In2Al6Sb5As3 (P3m1, no. 156) / DFT-LDA (remark: doubtful: it includes the strain energy of another functional's geometry) / formation energy from the elements -0.19 eV/atom